DFT results

Calculations on tetragonal (P42/nmc) HfO2 with Gd on 12.5% of the cation sites and F on 6.25% of the anion sites (stress-free, one quasi-random Hf28Gd4O60F4 cell) with r2SCAN+rVV10 (remark: this method missed its lab check; the tetragonal cell is distorted, and is tetragonal only on average) yield a mean static dielectric constant at fixed strain of 35.4, a minimum principal value of the static relative permittivity tensor at fixed strain of 20.5, a middle principal static relative permittivity at fixed strain of 34.5 and a maximum principal value of the clamped static dielectric tensor (constant strain) of 51.4.
Calculations on P42/nmc tetragonal Hf0.5Zr0.5O2:(La,H), La on 6.25% of cation sites, H on 3.12% of anion sites (fully relaxed, single Hf15Zr15La2O62H2 SQS) with DFT-PBEsol (remark: the same calculation in r2SCAN+rVV10 missed its lab check; linear only in small fields) yield a mean static dielectric constant at fixed strain of 63.9, a minimum principal value of the static relative permittivity tensor at fixed strain of 22.0, a middle principal static relative permittivity at fixed strain of 68.4 and a maximum principal value of the clamped static dielectric tensor (constant strain) of 101.3.
With DFT-PBEsol, we obtain for anatase TiO2 with 1 Be for Ti and 1 W for Ti in 16 formula units (lowest arrangement found, stress-free, space group P1, the ideal anatase cell's axes a ≤ b, single domain at 0 K and fixed strain) (remark: the same calculation in r2SCAN+rVV10 missed its lab check; the cell is polar, so this may be a frozen ferroelectric's response) an orientationally averaged static dielectric constant of 48.7, an εa(0) of 57.2, a b-axis static k value of 62.3 and a c-axis static κ of 26.6.
With DFT-HSE06, we obtain for monoclinic P21/c HfO2 co-doped with Mg (6.25%) and Nb (12.5%) on the cation sublattice (fully relaxed, single Hf26Nb4Mg2O64 SQS) a mean static dielectric constant at fixed strain of 18.6, a minimum principal value of the static relative permittivity tensor at fixed strain of 15.5, a middle principal static relative permittivity at fixed strain of 19.2 and a maximum principal value of the clamped static dielectric tensor (constant strain) of 21.1.
With DFT-r2SCAN, we obtain for zinc-doped tetragonal Hf0.5Zr0.5O2 (space group P42/nmc) with Zn on 3.12% of its cation sites and compensating vacancies on 1.56% of its O sites (lattice-matched to the polar phase's (111) plane under +2% biaxial strain, own minimum-energy orientation, cation disorder from a single Zr16Hf15ZnO63 SQS) (remark: the same calculation in r2SCAN+rVV10 missed its lab check; the tetragonal cell is distorted, and is tetragonal only on average) a mean static dielectric constant at fixed strain of 34.6, an out-of-plane static dielectric constant (constant strain, fourfold axis ~55° from the surface normal) of 30.2, a minimum principal value of the static relative permittivity tensor at fixed strain of 19.6, a middle principal static relative permittivity at fixed strain of 39.1 and a maximum principal value of the clamped static dielectric tensor (constant strain) of 45.3.
Calculations on perovskite BaTiO3 with 1 Mg for Ti and 1 O vacancy in 8 formula units (lowest arrangement found, stress-free, space group Cm, pseudocubic axes a ≤ b ≤ c, single domain at 0 K and fixed strain) with r2SCAN+rVV10 with PBEsol's Born charges and ε∞ (remark: this method missed its lab check; the cell is polar, so this may be a frozen ferroelectric's response) yield an orientationally averaged static dielectric constant of 68.6, an εa(0) of 87.3, a b-axis static k value of 87.3 and a c-axis static κ of 31.2.
With DFT-r2SCAN, we obtain for polar orthorhombic Hf0.5Zr0.5O2 (space group Pca2_1) with 6.25% of the cations replaced by Sr and 6.25% by W (fully relaxed, single Hf14Zr14Sr2W2O64 SQS) a mean static dielectric constant at fixed strain of 27.2, a static dielectric constant for E ∥ a (long axis), clamped cell of 22.2, a strain-clamped static dielectric constant εbb of 30.2 and a static dielectric constant along the polar c axis at fixed strain of 29.1.
With DFT-r2SCAN, we obtain for m-Hf0.5Zr0.5O2 (space group P21/c) with substitutional Gd at 12.5% and Si at 6.25% of cation sites plus charge-compensating vacancies at 3.12% of O sites (fully relaxed, single Hf13Zr13Gd4Si2O62 SQS) a mean static dielectric constant at fixed strain of 18.2, a minimum principal value of the static relative permittivity tensor at fixed strain of 16.1, a middle principal static relative permittivity at fixed strain of 18.7 and a maximum principal value of the clamped static dielectric tensor (constant strain) of 19.8.
Calculations on BaTiO3 in the perovskite structure with 1 Nb and 1 N substituting for Ti and O, respectively, per 8 f.u. (lowest-energy config. found, zero-stress cell, s.g. Cm, pc axes a ≤ b ≤ c, monodomain, const. strain, 0 K) with DFT-PBEsol (remark: the same calculation in r2SCAN+rVV10 missed its lab check; the cell is polar, so this may be a frozen ferroelectric's response) yield an orientationally averaged static dielectric constant of 55.8, an εa(0) of 67.5, a b-axis static k value of 67.5 and a c-axis static κ of 32.3.
Calculations on holmium-doped HfO2, monoclinic P21/c polymorph, 12.5% cation-site substitution, 3.12% of O sites vacant as compensation (fully relaxed, single Hf28Ho4O62 SQS) with DFT-PBEsol yield a mean static dielectric constant at fixed strain of 18.0, a minimum principal value of the static relative permittivity tensor at fixed strain of 15.5, a middle principal static relative permittivity at fixed strain of 18.4 and a maximum principal value of the clamped static dielectric tensor (constant strain) of 20.1.
Calculations on perovskite-type LaLuO3 (epitaxial (110) film, in-plane biaxial strain of +2%, orthorhombic Pnma, pseudocubic a ≤ b, monodomain, 0 K, strain held fixed) with r2SCAN+rVV10 with PBEsol's Born charges and ε∞ (remark: not checked against measurements) yield an orientationally averaged static dielectric constant of 29.7, a static out-of-plane permittivity of 28.9, an εa(0) of 27.4, a b-axis static k value of 27.4 and a c-axis static κ of 34.4.
Calculations on thulium-doped tetragonal Hf0.5Zr0.5O2 (space group P42/nmc) with Tm on 6.25% of its cation sites and compensating vacancies on 1.56% of its O sites (fully relaxed, single Hf15Zr15Tm2O63 SQS) with DFT-HSE06 (remark: the same calculation in r2SCAN+rVV10 missed its lab check) yield a mean static dielectric constant at fixed strain of 50.0, a minimum principal value of the static relative permittivity tensor at fixed strain of 20.4, a middle principal static relative permittivity at fixed strain of 58.2 and a maximum principal value of the clamped static dielectric tensor (constant strain) of 71.4.